Simulation summary

formula	space group	case	theory	remark	calculated band gap Eg [eV]	lab value
orthorhombic perovskite ZnNaF₃	-	+1.5% biaxial strain in the (001) plane	HSE06@PBE	-	6.3	-
NiP2O6	P-31m	-	GGA-PBE	not the ground state	1.5	-
chalcopyrite InCuSe₂	-	+2.25% shear strain between [100] and [001]	r²SCAN	doubtful: the gap is so narrow that the bands may be crossed or inverted	0.0	unstrained InCuSe2 (I-42d): band gap 1.0 eV
ZrPtS4	-	sheet, +2% uniaxial strain in its plane, at right angles to a shortest lattice vector	HSE06@PBE	-	1.6	-
HgPd	P2₁3	-	GGA-PBE	-	0.0	-
AlBiPAs	Pmm2	-	revPBE	-	0.0	-
Ru₂CaSrO₆	I4̄2m	at 8 GPa	GGA-PBEsol	-	0.0	-
Ti₂La₃N₃O₄	I4̄m2	-1.5% biaxial strain in the (001) plane	PBE0	-	3.1	-
MnFeCo3Pd3	Pmmm	-	optB88-vdW	-	0.0	-
Cd₂Pb₃S₃Se₂	R3m	-	HSEsol	-	1.1	-
Pt₃ScB	Pm3̄m	-	SCAN	-	0.0	-
Ga₆Mn₆Mg	P6/mmm	-	GGA-PBEsol	-	0.0	-
ZnMg₅Se₆	C2/m	-	AM05	-	1.0	-
Bi2YAlO6	P4/mmm	-	GGA-PBE	-	0.0	-
TiHfO₄	Pmmm	-	GLLB-SC	-	3.9	TiHfO4 (orthorhombic, Pbcn): optical gap 3.42 eV (nanostructure, nanocrystalline sputtered film, allowed indirect transition, optical transmission)
HfReS2Se2	P-6m2	+2.4% biaxial strain in the (0001) plane	r²SCAN	-	0.0	-
YAsSe₂Te₂	P6̄m2	on the lattice of YTaSe2Te2	vdW-DF	-	0.0	-
WO₃	Pm3̄m	-1.5% uniaxial strain along [111]	PBE0@PBE	-	2.8	unstrained WO3 (phase not stated): band gap 2.8 eV (indirect, approximate)
NiO	-	2D form, +2.4% uniaxial strain in its plane, at right angles to a shortest lattice vector, other dimensions held	GGA-PBEsol	-	0.0	-
BiVC2	R3m	-	PBE+D3(BJ)	-	0.2	-
In₂AuCu₂	P3m1	-	rev-vdW-DF2	-	0.0	-
Sn₂Cu₁₂SiGe	Fmm2	-	GGA-PBE	-	0.0	-
Ga2InP3	P3m1	-2.25% biaxial strain in the (0001) plane	GLLB-SC	-	1.9	-
VNb₂TaO₁₀	Pm	+1.5% uniaxial strain along [100]	MS2	-	1.9	-